Computed values

According to r2SCAN+U, NiCu2O3 (Pmmn) has a free path beyond which half of the heat is carried at 300 K by the Boltzmann equation in r2SCAN+U of 108.8 nm and a share of the heat-carrying phonons' scattering that is by four-phonon collisions at 300 K by the Boltzmann equation in r2SCAN+U of 6.5 %.